Simulation summary

GGA-PBEsol gives MgCd5Ga2 (space group Amm2) a mean Cd–neighbor distance (12 nearest neighbors) of 3.091 Å.
r²SCAN gives Cu2PtY3Cd2Mg (space group Amm2, #38) a mean Cd–neighbor distance (12 nearest neighbors) of 3.113 Å.